DFT results

| formula | space group | case | theory | remark | result |
|---|---|---|---|---|---|
| tetragonal Mn2NiGa3 | P4/mmm | - | PBEsol | - | N(E) within ~0.2 eV of E_F 0.478 states/eV per atom; spin polarization around the Fermi energy -20.34 %; largest local magnetic moment (spin contribution) 2.333 μB; MAE (positive for easy axis) 0.137 meV per atom; E_MCA/V (easy axis positive) 1.769 MJ/m³; m_L (most magnetic element) 0.020 μB |
| cubic YGa3 | Pm-3m | - | PBEsol | - | N(E) within ~0.2 eV of E_F 0.403 states/eV per atom; average Fermi velocity 7.625 10⁵ m/s |
| orthorhombic In5P2Sb3 | Immm | +2.25% shear deformation between [100] and [001] | r2SCAN | - | N(E) within ~0.2 eV of E_F 0.503 states/eV per atom; strain energy per atom 1.154 meV per atom; shear stress τ 0.675 GPa |
| tetragonal Y3CuO | P4/mbm | - | r2SCAN | - | N(E) within ~0.2 eV of E_F 0.724 states/eV per atom |
| rhombohedral In2CoNiSn2 | R3m | - | PBEsol | - | N(E) within ~0.2 eV of E_F 0.569 states/eV per atom |
| tetragonal Bi2S2Te | I4/mmm | - | HSEsol | - | N(E) within ~0.2 eV of E_F 0.267 states/eV per atom |
| orthorhombic WAs | Pnma | (001) in-plane biaxial strain of +3%, no out-of-plane cell relaxation | HSE06 | - | N(E) within ~0.2 eV of E_F 0.301 states/eV per atom; strain energy per atom 32.73 meV per atom; average in-plane stress (tensile positive) 9.870 GPa |
| D022 niobium trialuminide | - | - | rSCAN | - | N(E) within ~0.2 eV of E_F 0.154 states/eV per atom; average Fermi velocity 2.999 10⁵ m/s |
| cubic Y2Zr6SO | Fm-3m | - | SCAN | - | N(E) within ~0.2 eV of E_F 0.619 states/eV per atom |
| cubic perovskite barium plumbate | - | - | OFR2 | - | N(E) within ~0.2 eV of E_F 0.299 states/eV per atom |
| monoclinic molybdenum diselenide (MoSe2) | P2_1/m | -1.2% isotropic strain within the (001) plane | HSE06+D3(BJ) | - | N(E) within ~0.2 eV of E_F 0.077 states/eV per atom |
| orthorhombic Co3Cu3Bi2 | Amm2 | - | PBEsol | - | N(E) within ~0.2 eV of E_F 1.091 states/eV per atom; spin polarization around the Fermi energy -63.08 %; largest local magnetic moment (spin contribution) 1.440 μB |
| tetragonal Ca2Pd3AgGa4 | P-4m2 | -0.5% isotropic strain within the (001) plane | PBEsol | - | N(E) within ~0.2 eV of E_F 0.484 states/eV per atom; average in-plane stress (tensile positive) -0.352 GPa |
| tetragonal Co2NiSn | P4/mmm | - | PBEsol+SOC | - | N(E) within ~0.2 eV of E_F 1.315 states/eV per atom; largest local magnetic moment (spin contribution) 1.010 μB; largest magnitude of the atomic orbital moment μ_L 0.061 μB |
| trigonal Nb3CoNi2Si3 | P3m1 | (0001) in-plane biaxial strain of +1%, no out-of-plane cell relaxation | PBEsol | doubtful: the average over energy may be far from the value at the Fermi level itself, and can even change the other way | N(E) within ~0.2 eV of E_F 0.519 states/eV per atom |
| orthorhombic TiTa2NiSi4 | Pmm2 | under 3 GPa | HSE12s | - | N(E) within ~0.2 eV of E_F 0.465 states/eV per atom |